DFT results

Within LDA, AuAgBeGeO4 (space group I-4, tetragonal) (remark: doubtful: it includes the strain energy of another functional's geometry) is found to have an energy of mixing from BeAg2GeO4 and BeAu2GeO4 in the I-4 structure of -3.3 meV/atom.